## monoclinic ZrO2 (P21/c), Ge on Zr's site next to La on Zr's site, charge -1
r²SCAN results
remark: such values missed their lab check
initial-state O 1s core-level shift (CLS, binding-energy scale) from pristine bulk for one atom in the shell 3.2 Å from the defect center, higher in value of the shell's 2 site classes: -0.24 eV
O 1s binding energy shift relative to defect-free bulk in the initial-state approximation (single atom 3.3 Å from the defect centre): -0.45 eV
O 1s binding energy shift from the defect-free crystal in the initial-state approximation, for one atom 3.4 Å from the defect centre (lower value of 2 site types at this distance): -0.91 eV
initial-state O 1s core-level shift (CLS, binding-energy scale) from pristine bulk for one atom in the shell 3.4 Å from the defect center, higher in value of the shell's 2 site classes: 0.05 eV
O 1s binding energy shift relative to defect-free bulk in the initial-state approximation (single atom 3.8 Å from the defect centre): 0.13 eV
O 1s binding energy shift relative to defect-free bulk in the initial-state approximation (single atom 4.0 Å from the defect centre): -0.38 eV